Calculated properties

monoclinic Rh2PdPtO4 (space group P2/m, monoclinic); HSE06 (remark: doubtful: it includes the strain energy of another functional's geometry); ΔE_mix vs. R-3m RhPdO2 and R-3m RhPtO2: 0.723 meV per atom